DFT results

[r2SCAN] Mn3Fe2Si3 (space group P63/mcm): energy release (−ΔE) on reactive uptake of F₂ = 8.39 eV per molecule, first-step gravimetric F₂ capacity = 31.6 %
[vdW-DF3-opt2] OsTeS (space group P213): volume = 18.5 Å³ per atom
[r2SCAN] CoBiAsO₆ (space group C2, monoclinic): mass per unit volume = 7.04 g/cm3, energy above the convex hull of competing phases = 25 meV per atom, cohesive energy = 4.29 eV per atom
[the RPA on formation and cohesion (on PBEsol's orbitals)] Zn₂SrAs₂ (space group P-3m1, trigonal): RPA cohesive energy = 2.63 eV per atom